{"formula": "Co4Pd", "sg": "R-3m, rhombohedral", "xc": "MEAM (force field)", "elastic constant C44 [GPa]": 90.56, "Hill-averaged Poisson ratio": 0.318, "longitudinal sound velocity vl (polycrystalline) [km/s]": 5.972, "shear sound speed (polycrystalline) [km/s]": 3.088, "Debye temperature (elastic) [K]": 450.3}
{"formula": "Y3Sc4N7", "sg": "I4mm, tetragonal", "xc": "SevenNet-l3i5+D3(BJ) (machine-learned potential)", "elastic constant C44 [GPa]": 123.5, "Hill-averaged Poisson ratio": 0.217}
{"formula": "Pd2Au2Al", "sg": "I4/mmm, tetragonal", "xc": "SevenNet-0 (machine-learned potential)", "elastic constant C44 [GPa]": 45.57, "Hill-averaged Poisson ratio": 0.422, "longitudinal sound velocity vl (polycrystalline) [km/s]": 3.685, "shear sound speed (polycrystalline) [km/s]": 1.350, "Debye temperature (elastic) [K]": 180.8}
{"formula": "GaAl4N2P3", "sg": "I-4m2, tetragonal", "xc": "MACE-MPA-0+D3(BJ) (machine-learned potential)", "elastic constant C44 [GPa]": 69.73, "Hill-averaged Poisson ratio": 0.342, "empirically predicted hardness HV [GPa]": 6.109, "longitudinal sound velocity vl (polycrystalline) [km/s]": 7.236, "shear sound speed (polycrystalline) [km/s]": 3.545, "Debye temperature (elastic) [K]": 476.4}
{"formula": "LaSnSbO6", "sg": "P312", "xc": "MACE-MPA-0 (machine-learned potential)", "elastic constant C44 [GPa]": 50.36, "Hill-averaged Poisson ratio": 0.313, "longitudinal sound velocity vl (polycrystalline) [km/s]": 5.683, "shear sound speed (polycrystalline) [km/s]": 2.965, "Debye temperature (elastic) [K]": 404.0}
{"formula": "Ca2LaY", "sg": "P4mm, tetragonal", "xc": "PET-OMat-S (machine-learned potential)", "elastic constant C44 [GPa]": 14.97, "Hill-averaged Poisson ratio": 0.290, "longitudinal sound velocity vl (polycrystalline) [km/s]": 3.286, "shear sound speed (polycrystalline) [km/s]": 1.786, "Debye temperature (elastic) [K]": 176.1}
{"formula": "SrSn2Ge2", "sg": "P-3m1, trigonal", "xc": "PET-MAD-S 1.6 (machine-learned potential)", "elastic constant C44 [GPa]": 27.83, "Hill-averaged Poisson ratio": 0.371}
{"formula": "EuRu2Si2", "sg": "I4/mmm", "xc": "SevenNet-l3i5 (machine-learned potential)", "elastic constant C44 [GPa]": 48.67, "Hill-averaged Poisson ratio": 0.294, "longitudinal sound velocity vl (polycrystalline) [km/s]": 5.100, "shear sound speed (polycrystalline) [km/s]": 2.753, "Debye temperature (elastic) [K]": 351.5}
{"formula": "HfZr5In4", "sg": "P4/mmm, tetragonal", "xc": "PET-OMat-S (machine-learned potential)", "elastic constant C44 [GPa]": 71.10, "Hill-averaged Poisson ratio": 0.296, "longitudinal sound velocity vl (polycrystalline) [km/s]": 4.272, "shear sound speed (polycrystalline) [km/s]": 2.300, "Debye temperature (elastic) [K]": 271.0}
{"formula": "LaAuO", "sg": "R-3m", "xc": "MACE-MPA-0 (machine-learned potential)", "elastic constant C44 [GPa]": 38.35, "Hill-averaged Poisson ratio": 0.355, "longitudinal sound velocity vl (polycrystalline) [km/s]": 3.602, "shear sound speed (polycrystalline) [km/s]": 1.707, "Debye temperature (elastic) [K]": 205.6}
{"formula": "Sc4Au3Ge", "sg": "R-3m", "xc": "PET-MAD-S 1.6 (machine-learned potential)", "elastic constant C44 [GPa]": 17.31, "Hill-averaged Poisson ratio": 0.370}
{"formula": "MgBeSe2", "sg": "I-42d, tetragonal", "xc": "SevenNet-l3i5+D3(BJ) (machine-learned potential)", "elastic constant C44 [GPa]": 35.71, "Hill-averaged Poisson ratio": 0.323, "longitudinal sound velocity vl (polycrystalline) [km/s]": 5.070, "shear sound speed (polycrystalline) [km/s]": 2.593, "Debye temperature (elastic) [K]": 314.2}
{"formula": "Co3Pd2", "sg": "P6_3/mmc, hexagonal", "xc": "MACE-MPA-0 (machine-learned potential)", "elastic constant C44 [GPa]": 68.57, "Hill-averaged Poisson ratio": 0.298}
{"formula": "BaAuAgGe2", "sg": "I-4m2", "xc": "PET-MAD-S 1.6 (machine-learned potential)", "elastic constant C44 [GPa]": 41.80, "Hill-averaged Poisson ratio": 0.290, "longitudinal sound velocity vl (polycrystalline) [km/s]": 3.583, "shear sound speed (polycrystalline) [km/s]": 1.948, "Debye temperature (elastic) [K]": 228.8}
{"formula": "BaCaAs2", "sg": "P-6m2, hexagonal", "xc": "HSE06", "elastic constant C44 [GPa]": 26.86, "Hill-averaged Poisson ratio": 0.245, "longitudinal sound velocity vl (polycrystalline) [km/s]": 4.189, "shear sound speed (polycrystalline) [km/s]": 2.433, "Debye temperature (elastic) [K]": 254.5}
{"formula": "Hf2MnB2", "sg": "P4/mbm", "xc": "SevenNet-l3i5 (machine-learned potential)", "elastic constant C44 [GPa]": 129.5, "Hill-averaged Poisson ratio": 0.291, "longitudinal sound velocity vl (polycrystalline) [km/s]": 5.441, "shear sound speed (polycrystalline) [km/s]": 2.956, "Debye temperature (elastic) [K]": 422.9}
{"formula": "Ta2VW3", "sg": "P4/mmm, tetragonal", "xc": "PET-OMat-S (machine-learned potential)", "elastic constant C44 [GPa]": 52.02, "Hill-averaged Poisson ratio": 0.381, "longitudinal sound velocity vl (polycrystalline) [km/s]": 4.420, "shear sound speed (polycrystalline) [km/s]": 1.935, "Debye temperature (elastic) [K]": 256.6}
{"formula": "LaAu4", "sg": "I4/mmm, tetragonal", "xc": "PET-MAD-S 1.6 (machine-learned potential)", "elastic constant C44 [GPa]": 9.36, "Hill-averaged Poisson ratio": 0.428, "longitudinal sound velocity vl (polycrystalline) [km/s]": 2.898, "shear sound speed (polycrystalline) [km/s]": 1.027, "Debye temperature (elastic) [K]": 124.7}
{"formula": "CaPdBN", "sg": "P4/nmm, tetragonal", "xc": "PBEsol", "elastic constant C44 [GPa]": 62.30, "Hill-averaged Poisson ratio": 0.271, "longitudinal sound velocity vl (polycrystalline) [km/s]": 6.516, "shear sound speed (polycrystalline) [km/s]": 3.652, "Debye temperature (elastic) [K]": 512.2}
{"formula": "Ru2CuAl3", "sg": "P4/nmm", "xc": "SevenNet-l3i5 (machine-learned potential)", "elastic constant C44 [GPa]": 55.17, "Hill-averaged Poisson ratio": 0.365, "longitudinal sound velocity vl (polycrystalline) [km/s]": 5.822, "shear sound speed (polycrystalline) [km/s]": 2.681, "Debye temperature (elastic) [K]": 377.8}
{"formula": "Sc2RhZn", "sg": "Fm-3m", "xc": "PBEsol", "elastic constant C44 [GPa]": 46.58, "Hill-averaged Poisson ratio": 0.345, "longitudinal sound velocity vl (polycrystalline) [km/s]": 5.171, "shear sound speed (polycrystalline) [km/s]": 2.512, "Debye temperature (elastic) [K]": 326.7}
{"formula": "CsPbInCl6", "sg": "P312, trigonal", "xc": "PET-OMat-S (machine-learned potential)", "elastic constant C44 [GPa]": 4.80, "Hill-averaged Poisson ratio": 0.350}
{"formula": "Cd5S3Te2", "sg": "R3m, rhombohedral", "xc": "Stillinger-Weber (force field)", "elastic constant C44 [GPa]": 26.98, "Hill-averaged Poisson ratio": 0.268, "longitudinal sound velocity vl (polycrystalline) [km/s]": 4.045, "shear sound speed (polycrystalline) [km/s]": 2.278, "Debye temperature (elastic) [K]": 247.9}
{"formula": "MgLa12In3", "sg": "P4/mmm, tetragonal", "xc": "PET-OMat-S (machine-learned potential)", "elastic constant C44 [GPa]": 21.70, "Hill-averaged Poisson ratio": 0.296}
{"formula": "LiSrBi", "sg": "P4/nmm, tetragonal", "xc": "PBEsol", "elastic constant C44 [GPa]": 23.25, "Hill-averaged Poisson ratio": 0.215, "longitudinal sound velocity vl (polycrystalline) [km/s]": 3.240, "shear sound speed (polycrystalline) [km/s]": 1.952, "Debye temperature (elastic) [K]": 210.4}
{"formula": "NbV2C2", "sg": "R-3m, rhombohedral", "xc": "SevenNet-0 (machine-learned potential)", "elastic constant C44 [GPa]": 89.14, "Hill-averaged Poisson ratio": 0.347, "longitudinal sound velocity vl (polycrystalline) [km/s]": 7.216, "shear sound speed (polycrystalline) [km/s]": 3.494, "Debye temperature (elastic) [K]": 520.7}
{"formula": "In2SeS", "sg": "P-6m2", "xc": "SevenNet-l3i5+D3(BJ) (machine-learned potential)", "elastic constant C44 [GPa]": 7.57, "Hill-averaged Poisson ratio": 0.334}
{"formula": "MnFe7", "sg": "I4/mmm, tetragonal", "xc": "MEAM (force field)", "elastic constant C44 [GPa]": 115.7, "Hill-averaged Poisson ratio": 0.283, "longitudinal sound velocity vl (polycrystalline) [km/s]": 5.927, "shear sound speed (polycrystalline) [km/s]": 3.259, "Debye temperature (elastic) [K]": 475.4}
{"formula": "Mg3Y3Pt2Al", "sg": "P-62m, hexagonal", "xc": "PET-OMAD-S (machine-learned potential)", "elastic constant C44 [GPa]": 42.79, "Hill-averaged Poisson ratio": 0.348, "longitudinal sound velocity vl (polycrystalline) [km/s]": 4.038, "shear sound speed (polycrystalline) [km/s]": 1.948, "Debye temperature (elastic) [K]": 234.7}
{"formula": "Y2Fe3Al", "sg": "P6_3/mmc, hexagonal", "xc": "MACE-MPA-0 (machine-learned potential)", "elastic constant C44 [GPa]": 34.32, "Hill-averaged Poisson ratio": 0.287, "longitudinal sound velocity vl (polycrystalline) [km/s]": 4.867, "shear sound speed (polycrystalline) [km/s]": 2.661, "Debye temperature (elastic) [K]": 343.3}
{"formula": "CoNi3Cu2", "sg": "P-3m1, trigonal", "xc": "PET-OMat-S (machine-learned potential)", "elastic constant C44 [GPa]": 63.92, "Hill-averaged Poisson ratio": 0.309, "longitudinal sound velocity vl (polycrystalline) [km/s]": 5.579, "shear sound speed (polycrystalline) [km/s]": 2.933, "Debye temperature (elastic) [K]": 437.6}
{"formula": "RbK2ReO4", "sg": "I-4, tetragonal", "xc": "r2SCAN", "elastic constant C44 [GPa]": 12.98, "Hill-averaged Poisson ratio": 0.307, "longitudinal sound velocity vl (polycrystalline) [km/s]": 3.526, "shear sound speed (polycrystalline) [km/s]": 1.862, "Debye temperature (elastic) [K]": 230.9}